First-principles data

DFT (PBEsol) predicts that Pu2SOF2 (space group P-4m2) (remark: doubtful: the result may have an error that comes from the set-up or the analysis) has a largest local spin magnetic moment μ_spin of 4.527 Bohr magnetons. DFT (PBEsol) gives Ba4Sr2AlGaO2 (space group I4/mmm) a mean atomic volume of 29.4 Å3/atom. DFT-LDA gives a freestanding sheet of Bi5SbS4Te5 (space group Cm) (1-layer slab) a valence band maximum below the vacuum level of 5.89 eV. DFT (PBEsol) gives SrGaAlS4 (space group P4/nbm) a mean atomic volume of 22.9 Å3/atom. DFT (PBEsol) gives Ti3Cu4Ge2 (space group P-62m) a mean atomic volume of 13.8 Å3/atom. OFR2 gives InGa2Te3 (space group C2/m) a harmonic mean of the directional hole effective masses of 0.419 m_e. DFT (PBEsol) gives a substitutional W impurity at the Co site in full-Heusler Co2FeAl (on 1 of 16 sublattice sites) a unit-cell parameter a of 5.658 Å, an average distance from the impurity site to the 8 nearest atoms of 2.521 Å and an atomic volume change ΔΩ/Ω_0 of 1.692 %. HSE12s gives YIrSn(0 0 1) surface (space group Pnma) (11.9-Å-thick slab) (remark: doubtful: it includes the strain energy of another functional's geometry) a γ_surf of 1.51 J m⁻². r2SCAN meta-GGA predicts that a neutral Ge-on-Ni antisite defect in nickel digermanide (NiGe2) (space group Fm-3m) (24 atoms/cell) has a density of states within about 0.4 eV of the Fermi energy of 0.358 states/eV per atom. PET-MAD-S 1.6 (machine-learned potential) predicts that Ta5NbS8 (space group Pm) has a bulk modulus B_0 of 94 GPa. r2SCAN+SOC predicts that Y6Bi3TeSe2(0 1 0) surface (space group C2/m) (6.4-Å-thick slab) has a γ_surf of 0.99 J m⁻². r2SCAN meta-GGA gives the (10-10) surface of TiMoSi (space group P-62m) (17.8 Å film) a density of states within about 0.2 eV of the Fermi energy of 0.736 states/eV per atom. HSE06+D3(BJ) gives niobium oxide dibromide (NbOBr2) (space group P-1) a computed minimum direct band gap of 1.937 eV. r2SCAN+rVV10 gives a neutral Cs vacancy in Cs2TlTiCl6 (space group R-3) (30-atom cell) (remark: doubtful: the run may have ended in a false, metastable or unconverged electronic or spin state) a largest local spin magnetic moment μ_spin of 0.849 Bohr magnetons. r2SCAN meta-GGA predicts that CsUAuSe3 (space group Cmcm) has a largest local spin magnetic moment μ_spin of 2.127 Bohr magnetons. r2SCAN meta-GGA predicts that a substitutional Bi impurity at the Ru site in RuSn2 (space group I4/mcm) (doped with 12.5% bismuth) has a density of states within about 0.4 eV of the Fermi energy of 0.489 states/eV per atom.